First-principles data

Within r2SCAN+D3(BJ), Cs2KNaOI2 (space group Immm) (remark: doubtful: the cell and its end members may not have kept one structure) is found to have a formation energy referenced to the I4/mmm phases of Cs2K2OI2 and Cs2Na2OI2 of -1.632 meV/atom.